Computed values

## Al<sub>2</sub>Pt<sub>4</sub>ScY (P-6m2, No. 187), neutral platinum vacancy defect (Vac<sub>Pt</sub>) (next to 3 Al, 4 Pt, 3 Sc and 1 Y), 32-atom host supercell
HSE results
electronic DOS in a window of about ±0.4 eV centered on the Fermi energy: 0.436 states/eV per atom

## GaInSb<sub>2</sub> (C222, No. 21), silicon dopant on an indium site (Si<sub>In</sub>), on 1 of 8 sublattice sites
PET-OMat-S (machine-learned potential) results
ΔE<sub>sub</sub>: 0.94 eV

## S<sub>2</sub>Se<sub>4</sub>Zr<sub>3</sub> (P3m1, No. 156), bromine dopant on a selenium site (Br<sub>Se</sub>) (site 4 of 4), on 1 of 16 sublattice sites
r²SCAN+D3(BJ) results
remark: doubtful
total spin magnetic moment of the cell: 0.285 μ_B
maximum local spin moment: 0.044 μ_B

## Ir3In7 (Im-3m)
OFR2 results
calculated HOMO-LUMO gap: 0.000 eV

## Be<sub>2</sub>Se<sub>5</sub>TeZn<sub>4</sub> (Cm, No. 8)
GGA-PBEsol results
hole effective mass m<sub>h</sub>* harmonically averaged over directions: 0.292 m_e
arithmetic mean of the Voigt and Reuss shear moduli: 31.87 GPa
polycrystalline Young's modulus (Hill): 82.20 GPa
highest zone-center phonon frequency of the computed cell: 497.8 cm⁻¹
mixing energy relative to BeZn<sub>2</sub>Te<sub>3</sub> and BeZn<sub>2</sub>Se<sub>3</sub> in the P3m1 structure: 29.66 meV per atom
ν<sub>H</sub>: 0.290

## P<sub>4</sub>Pd<sub>4</sub>Zr<sub>3</sub> (Immm, No. 71)
HISS results
electronic DOS in a window of about ±0.4 eV centered on the Fermi energy: 0.249 states/eV per atom

## LaS<sub>2</sub> (Immm, No. 71)
HSE results
calculated band-gap energy: 2.48 eV

## CuGaO<sub>4</sub>Pd (Imma, No. 74), neutral gallium vacancy defect (Vac<sub>Ga</sub>), 28-atom host supercell
PBEsol0 results
total spin magnetic moment of the cell: 3 μ_B
maximum local spin moment: 0.708 μ_B

## Co<sub>2</sub>IrRh(100) surface (I-4m2, No. 119), film 3.6 angstroms in thickness
HSE results
remark: doubtful: it includes the strain energy of another functional's geometry
specific surface energy: 1.92 J/m²

## orthorhombic SiSe2 (Ibam), Be substituting for Si, 1 in 12
HSE06+D3(BJ) results
calculated widest gap in the density of states around E<sub>F</sub>: 2.389 eV
calculated HOMO-LUMO gap: 0.151 eV
measured: undoped SiSe2 (phase not stated): band gap = 2.4 eV

## CuLaZr(001) surface (Cmcm, No. 63), film 9.9 angstroms in thickness
HSE results
remark: doubtful: it includes the strain energy of another functional's geometry
specific surface energy: 1.18 J/m²

## AgCuSc<sub>4</sub> (P4/mmm, No. 123)
GGA-PBEsol results
E<sub>f</sub>: -0.15 eV atom⁻¹